DFT results

RPBE//r²SCAN+rVV10 gives the etch step (*Si)3Si(OH) + H2O(g) + H2O(g) → (*Si)2Si(OH)2 + *SiH + H2O(g) (H2O breaking the Si-Si back bond, with a second H2O as the proton's relay) on H-terminated Si(111) (one H per surface Si atom) (supercell cross-section 1.15 nm²) (remark: not checked against measurements) an energy of co-adsorption of both molecules prior to reaction (exothermic negative) of -0.36 eV, a relative energy of the separated products (separated reactants = 0) of 0.54 eV, an energy of reaction for the most favourable site examined, with reactants and products at infinite separation of 0.46 eV, a reaction energy before product desorption (relative to isolated reactants) of 0.49 eV and an E_des of the gaseous product of 0.05 eV.
r²SCAN+rVV10 gives the etch step (*NH)(*O)2SiF + HF(g) + HF(g) → (*NH)(*O)SiF2 + *OH + HF(g) (HF breaking the Si-O back bond, with a second HF as the proton's relay; NH in place of one of the site's O neighbours) on α-cristobalite SiO2(101) surface with 4.9 single silanols/nm² (supercell cross-section 1.63 nm²) (remark: not checked against measurements) an energy of co-adsorption of both molecules prior to reaction (exothermic negative) of -1.27 eV, a relative energy of the separated products (separated reactants = 0) of 0.11 eV, an energy of reaction for the most favourable site examined, with reactants and products at infinite separation of -0.42 eV and a reaction energy before product desorption (relative to isolated reactants) of -0.42 eV.
HSE06-D3(BJ)//r²SCAN+rVV10 with a CCSD(T) cluster correction gives the etch step (*N)2(*NH)Si(OH) + HF(g) + H2O(g) → (*N)2(*NH)SiF + H2O(g) + H2O(g) (HF replacing OH, with H2O as the proton's relay) on β-Si3N4(0001) with 6.0 NH2 and 6.0 NH per nm² (1.50 nm² cell) (remark: not checked against measurements) an energy of co-adsorption of both molecules prior to reaction (exothermic negative) of -1.15 eV, a relative energy of the separated products (separated reactants = 0) of -0.22 eV, a reaction energy before product desorption (relative to isolated reactants) of -1.16 eV and a ΔE_des for removal of both gas-phase products of 0.94 eV.